Computed values

glassy InGaZnO4, O atom (bonded to 2 In and 1 Ga; 2.87 Å from the defect) at an O vacancy holding one H (charge -1; as H on metal; the missing O was bonded to 1 In and 2 Ga; nearest metals Ga at 1.5 Å, Zn at 1.6 Å, Zn at 2.3 Å, Ga at 2.5 Å and Ga at 3.0 Å) by HSE06 on r2SCAN geometries (remark: such values missed their lab check; a learned potential made the glass; metals trap two of the electrons, and in HSE06 such forms are almost never as stable as charge +1) -> quadrupole coupling C_Q of ¹⁷O 5.84 MHz